| formula | case | method | remark | result |
|---|---|---|---|---|
| displacement of 2 H2O from aqueous [Rh(H2O)6]³⁺ by one C3H2O4²⁻ ion to form [Rh(C3H2O4)(H2O)4]⁺ | ligand, in any protonation state: malonate | r²SCAN-D4/SMD//B3LYP-D4 with no outer waters | the same calculation in ωB97M-V/SMD missed its lab check; the method's mean absolute error on like measurements is 10.1 log units | decadic logarithm of the complexation constant at 25 °C 30.8 |
| complexation equilibrium [Al(C2H4NO2)2(H2O)2]⁺ + C2H4NO2⁻ ⇄ [Al(C2H4NO2)3] + 2 H2O in water | ligand, in any protonation state: glycinate | r²SCAN-D4/SMD//B3LYP-D4 with no outer waters | the same calculation in ωB97M-V/SMD missed its lab check; the method's mean absolute error on like measurements is 10.1 log units | decadic logarithm of the complexation constant at 25 °C 14.9 |
| binding of Br⁻ to [Ca(H2O)9]²⁺ in water to give [CaBr(H2O)6]⁺ and 3 H2O | - | r²SCAN-D4/SMD//B3LYP-D4 with no outer waters | the same calculation in ωB97M-V/SMD missed its lab check; the method's mean absolute error on like measurements is 10.1 log units | decadic logarithm of the complexation constant at 25 °C 5.6 |
| the aqueous equilibrium [Cd(C2O4)(H2O)4] + C2O4²⁻ ⇌ [Cd(C2O4)2(H2O)2]²⁻ + 2 H2O | ligand, in any protonation state: oxalate | ωB97M-V/SMD//B3LYP-D4 with 12 explicit outer waters plus a DLPNO-CCSD(T) correction found without them | the same calculation in ωB97M-V/SMD missed its lab check; the method's mean absolute error on like measurements is 2.3 log units | decadic logarithm of the complexation constant at 25 °C 2.8 |
| the aqueous equilibrium [Cr(H2O)6]³⁺ + C2H4O7P2⁴⁻ ⇌ [Cr(C2H5O7P2)(OH)(H2O)3]⁻ + 2 H2O | ligand, in any protonation state: 1-hydroxyethane-1,1-diphosphonate | ωB97M-V/C-PCM//B3LYP-D4 with no outer waters | the same calculation in ωB97M-V/SMD missed its lab check | decadic logarithm of the complexation constant at 25 °C 81.2 |
| association of [Sn(C3H4N2)(H2O)3]²⁺ and C3H4N2 yielding [Sn(C3H4N2)2(H2O)3]²⁺ in aqueous medium | ligand, in any protonation state: pyrazole | ωB97M-V/SMD//B3LYP-D4 with no outer waters | this method missed its lab check; the method's mean absolute error on like measurements is 9.3 log units | decadic logarithm of the complexation constant at 25 °C -0.1; ΔG°_rxn(25 °C) 0.3 kJ mol⁻¹ |
| aqueous equilibrium [Ce(H2O)8]³⁺ + C4H4O4²⁻ ⇌ [Ce(C4H4O4)(H2O)8]⁺ | ligand, in any protonation state: succinate | ωB97M-V/C-PCM//B3LYP-D4 with no outer waters | the same calculation in ωB97M-V/SMD missed its lab check | decadic logarithm of the complexation constant at 25 °C 28.2 |
| formation of [Sn(C2O4)2]²⁻ from [Sn(C2O4)(H2O)2] and C2O4²⁻ with release of 2 H2O in aqueous solution | ligand, in any protonation state: oxalate | PBE0-D3(BJ)/SMD//B3LYP-D4 with no outer waters | the same calculation in ωB97M-V/SMD missed its lab check; the method's mean absolute error on like measurements is 10.0 log units | decadic logarithm of the complexation constant at 25 °C 12.2 |
| formation of [Ru(C3H2O4)2(H2O)2]²⁻ from [Ru(C3H2O4)(H2O)4] and C3H2O4²⁻ with release of 2 H2O in aqueous solution | ligand, in any protonation state: malonate | ωB97M-V/SMD//B3LYP-D4 with no outer waters | this method missed its lab check; the method's mean absolute error on like measurements is 9.3 log units | decadic logarithm of the complexation constant at 25 °C 11.2; ΔG°_rxn(25 °C) -64.2 kJ mol⁻¹ |
| the aqueous equilibrium [Fe(H2O)6]²⁺ + I⁻ ⇌ [FeI(H2O)5]⁺ + H2O | - | ωB97M-V/C-PCM//B3LYP-D4 with no outer waters | the same calculation in ωB97M-V/SMD missed its lab check | decadic logarithm of the complexation constant at 25 °C 2.8 |
| [Ce(H2O)8]^3+ + H2PO2^- <=> [Ce(H2PO2)(H2O)7]^2+ + H2O (aqueous) | ligand, in any protonation state: hypophosphite | r²SCAN-D4/SMD//B3LYP-D4 with no outer waters | the same calculation in ωB97M-V/SMD missed its lab check; the method's mean absolute error on like measurements is 10.1 log units; Ce's f orbital was held fixed, which can move it by several kJ/mol | decadic logarithm of the complexation constant at 25 °C 7.6 |
| aqueous equilibrium [Zn(C2H4NO2)2(H2O)2] + C2H4NO2⁻ ⇌ [Zn(C2H4NO2)3]⁻ + 2 H2O | ligand, in any protonation state: glycinate | r²SCAN-D4/SMD//B3LYP-D4 with no outer waters | the same calculation in ωB97M-V/SMD missed its lab check; the method's mean absolute error on like measurements is 10.1 log units | decadic logarithm of the complexation constant at 25 °C 8.3 |
| formation of [Pt(C3H2O4)2]²⁻ from [Pt(C3H2O4)(H2O)2] and C3H2O4²⁻ with release of 2 H2O in aqueous solution | ligand, in any protonation state: malonate | DLPNO-CCSD(T)/CBS//B3LYP-D4 plus ωB97M-V/SMD solvation with no outer waters | the same calculation in ωB97M-V/SMD missed its lab check; the method's mean absolute error on like measurements is 9.5 log units; a structure keeps a stray imaginary mode | decadic logarithm of the complexation constant at 25 °C 18.3 |
| aqueous complex formation ([Ge(H2O)4]^2+ + H2PO4^- = [Ge(H2PO4)(H2O)3]^+ + H2O) | ligand, in any protonation state: phosphate | ωB97M-V/C-PCM//B3LYP-D4 with no outer waters | the same calculation in ωB97M-V/SMD missed its lab check | decadic logarithm of the complexation constant at 25 °C 19.8 |
| reaction [Fe(C6H5N3)(H2O)5]³⁺ + C6H5N3 ⇌ [Fe(C6H5N3)2(H2O)4]³⁺ + H2O in aqueous solution | ligand, in any protonation state: benzotriazole | ωB97M-V/SMD//B3LYP-D4 with no outer waters | this method missed its lab check; the method's mean absolute error on like measurements is 9.3 log units | decadic logarithm of the complexation constant at 25 °C 1.9; ΔG°_rxn(25 °C) -11.0 kJ mol⁻¹ |
| the aqueous equilibrium [Rh(H2O)6]³⁺ + NH3 ⇌ [Rh(NH3)(H2O)5]³⁺ + H2O | - | ωB97M-V/SMD//B3LYP-D4 with 12 explicit outer waters | this method missed its lab check; the method's mean absolute error on like measurements is 2.5 log units | decadic logarithm of the complexation constant at 25 °C 12.0; ΔG°_rxn(25 °C) -68.5 kJ mol⁻¹ |
| the aqueous equilibrium [Mn(C3H4N2)(H2O)5]²⁺ + C3H4N2 ⇌ [Mn(C3H4N2)2(H2O)5]²⁺ | ligand, in any protonation state: pyrazole | ωB97M-V/C-PCM//B3LYP-D4 with no outer waters | the same calculation in ωB97M-V/SMD missed its lab check | decadic logarithm of the complexation constant at 25 °C -2.4 |
| the aqueous equilibrium [Ru(H2PO4)2(H2O)4]⁺ + H2PO4⁻ ⇌ [Ru(H2PO4)3(H2O)3] + H2O | ligand, in any protonation state: phosphate | ωB97M-V/C-PCM//B3LYP-D4 with no outer waters | the same calculation in ωB97M-V/SMD missed its lab check | decadic logarithm of the complexation constant at 25 °C 11.7 |
| binding of C2H4O7P2⁴⁻ to [Ba(H2O)9]²⁺ in water to give [Ba(C2H4O7P2)(H2O)4]²⁻ and 5 H2O | ligand, in any protonation state: 1-hydroxyethane-1,1-diphosphonate | PBE0-D3(BJ)/SMD//B3LYP-D4 with no outer waters | the same calculation in ωB97M-V/SMD missed its lab check; the method's mean absolute error on like measurements is 10.0 log units | decadic logarithm of the complexation constant at 25 °C 19.7 |
| ligand exchange [Au(C3H4N2)(H2O)]⁺ + C3H4N2 → [Au(C3H4N2)2]⁺ + H2O in water | ligand, in any protonation state: imidazole | PBE0-D3(BJ)/SMD//B3LYP-D4 with no outer waters | the same calculation in ωB97M-V/SMD missed its lab check; the method's mean absolute error on like measurements is 10.0 log units | decadic logarithm of the complexation constant at 25 °C 12.1 |
| the aqueous equilibrium [Ba(H2O)9]²⁺ + C4H4O6²⁻ ⇌ [Ba(C4H4O6)(H2O)6] + 3 H2O | ligand, in any protonation state: L-tartrate | ωB97M-V/SMD//B3LYP-D4 with no outer waters | this method missed its lab check; the method's mean absolute error on like measurements is 9.3 log units | decadic logarithm of the complexation constant at 25 °C 4.8; ΔG°_rxn(25 °C) -27.5 kJ mol⁻¹ |
| [Ce(H2O)8]^3+ + CHO2^- <=> [Ce(CHO2)(H2O)7]^2+ + H2O (aqueous) | ligand, in any protonation state: formate | ωB97M-V/SMD//B3LYP-D4 with no outer waters | this method missed its lab check; the method's mean absolute error on like measurements is 9.3 log units | decadic logarithm of the complexation constant at 25 °C 5.9; ΔG°_rxn(25 °C) -33.5 kJ mol⁻¹ |
| [Ce(H2O)8]^3+ + C3H5O3^- <=> [Ce(C3H5O3)(H2O)7]^2+ + H2O (aqueous) | ligand, in any protonation state: L-lactate | LC-ωPBE-D3(BJ)/SMD//B3LYP-D4 with no outer waters | the same calculation in ωB97M-V/SMD missed its lab check; the method's mean absolute error on like measurements is 10.4 log units | decadic logarithm of the complexation constant at 25 °C 6.3 |
| [Rh(H2O)6]^3+ + C3H3N2^- <=> [Rh(C3H4N2)(OH)(H2O)4]^2+ + H2O (aqueous) | ligand, in any protonation state: pyrazole | DLPNO-CCSD(T)/CBS//B3LYP-D4 plus ωB97M-V/SMD solvation with no outer waters | the same calculation in ωB97M-V/SMD missed its lab check; the method's mean absolute error on like measurements is 9.5 log units | decadic logarithm of the complexation constant at 25 °C 36.3 |